| Formula | Symmetry | Case | Method | Remark | Result |
|---|---|---|---|---|---|
| cubic perovskite KNbO3 | - | -2% (001) biaxial strain | LAK | - | energy relative to the unstrained structure 16.72 meV atom⁻¹; average in-plane normal stress (+ tensile, − compressive) -10.20 GPa |
| In2GaAlO6 | Cm, #8 | uniaxial strain ∥ [010]: -1% | MACE-MPA-0+D3(BJ) (machine-learned potential) | - | average volume per atom 11.7 Å³/atom |
| Ag2ThN2 | P-3 | at 6 GPa | GGA-PBEsol | - | hole effective mass mh* harmonically averaged over directions 1.091 m_e |
| TiPtSe4 | C2/m, #12 | - | PET-MAD-S 1.6 (machine-learned potential) | doubtful: it includes the strain energy of another functional's geometry | formation energy -0.77 eV per atom |